With LAK on r2SCAN geometries, we obtain for an In atom (bonded to 5 O at 2.10 to 2.27 Å) in amorphous InGaZnO4 of low density (5.53 g/cm³) (defect-free, quenched sample 4) (remark: such values missed their lab check, which had only other elements; a learned potential made the glass) a ¹¹⁵In C_Q of 251 MHz.